Computed values

amorphous HfO2 with 6.7 OH per nm², C atom (bonded to 3 H and Al; 0.2 Å below the adsorbate-free surface's top heavy atom) of intact adsorbed AlMe2(OiPr), coverage 0.84 per nm²
functional: r²SCAN+rVV10
remark: one small patch, and a learned potential made the glass
d_min(C–H): 1.09 Å
longest C–H bond length: 1.10 Å
length of the C–Al bond: 1.96 Å

hexagonal Ru (space group P6_3/mmc), P at a vacancy trap site, P coordination: 12 Ru, incl. E_f(vacancy), P source: PH3, H2 released
functional: PBEsol on rescaled r²SCAN geometries
remark: not checked against measurements
solution energy E_sol excluding zero-point energy: 0.07 eV
ΔE_sol (with r2SCAN ZPE correction): -0.14 eV

α-cristobalite SiO2(101) surface with 4.9 single silanol groups per nm², Cl atom (in Cl4Mo; bonded to Mo; accepting 2 H bonds from O; one of 2 alike) of the adsorbed product of the step O-H* + MoCl5 → O-MoCl4* + HCl, adsorbed at a surface density of 0.61 × 10¹⁴ per cm²
functional: PBEsol ΔSCF on r²SCAN+rVV10 geometries
remark: not checked against measurements; the product may have lower forms
EB(Cl 2p3/2) − EB(Cl 2p3/2, Cl bonded to H in HCl gas): -2.53 eV

non-crystalline InGaZnO4 formed by cooling at 270 kelvin per picosecond, O atom (bonded to 1 In and 2 Ga; 2.32 Å from the defect) at an O vacancy holding one H (charge +1; as H on metal; the missing O was bonded to 1 In, 1 Ga and 2 Zn; nearest metals Ga at 1.9 Å, Zn at 2.0 Å, In at 2.1 Å, Zn at 2.6 Å and Ga at 3.5 Å)
functional: r²SCAN
remark: not checked against measurements; a learned potential made the glass; without the cell's charged background, about 0.2 eV higher per unit of positive charge; with the core hole its sign may differ
initial-state ΔBE(O 1s) vs. the O mean in the defect-free film: 0.31 eV
initial-state oxygen 1s core-electron binding energy minus that of the same atom without the defect: 0.51 eV

a single Co adatom on Si(111), with one F on each top Si atom
functional: rev-vdW-DF2
remark: the same calculation in r2SCAN+rVV10 missed its lab check on metal adatoms; the adatom is metastable, as it's lower once it enters or rearranges the surface; it lies within the top layers, so is no ordinary adatom; an idealized termination
energy change on adsorbing an isolated atom on the surface (negative if bound): -3.785 eV

zinc-blende SiGe (space group F-43m), vacancy of Ge next to a vacancy of Si, an ordered alloy, in its lowest form at each charge
functional: DD-r²SCAN
remark: the spin is unsure; one charge would lose its carrier to a band; not checked against measurements
E(−3/−2) - E_VBM: 1.08 eV
pressure coefficient of ε(-2/-3) − EV: -45 meV/GPa
shift per unit pressure of the (-2/-3) trap depth measured from the conduction band edge, EC − ET: 29 meV/GPa

single Hf atom on free-standing ML 1H-MoS2 with one empty S column
functional: HSE06+rVV10 on r²SCAN+rVV10 geometries
remark: not checked against measurements
out-of-plane migration barrier through the layer from the landing site: 3.58 eV

4H-SiC (space group P63mc), Cd on Si's site, on the hexagonal site of Si, net spin 1 μB at charge -1 and 0 μB at charge -2
functional: HISS
remark: such values missed their lab check
emission FWHM at 0 K for electron capture in charge state -1: 0.41 eV
FWHM at 0 K of the luminescence from hole capture by a centre of charge -2: 0.37 eV

beta-Si3N4 (space group P63/m), N on Si's site, charge 0, C1 symmetry, atom: the defect's N, with 3 N as neighbours
functional: r²SCAN
remark: further local modes may be missing
on-site force constant along the stiffest axis (all other atoms fixed): 29.2 eV/Å²
on-site IFC (intermediate axis, other atoms fixed): 26.9 eV/Å²
self-force constant along the softest principal axis with the rest of the lattice frozen: 12.8 eV/Å²

SiHBr3 adsorbed on Mo(110)
functional: rev-vdW-DF2
remark: this method missed its lab check; some starts fell apart, so it may be short-lived
adsorption energy E_ads (negative = bound): -1.02 eV
formation energy referenced to gas-phase HBr, SiH4 and H2: -3.31 eV